Calculated properties

## Nb6CN2 in P312, No. 149
PET-MAD-S 1.6 (machine-learned potential) results
formation energy from the elements: -0.91 eV per atom

## LiSbBr4, freestanding sheet
DFT (PBEsol) results
electron affinity: 4.57 eV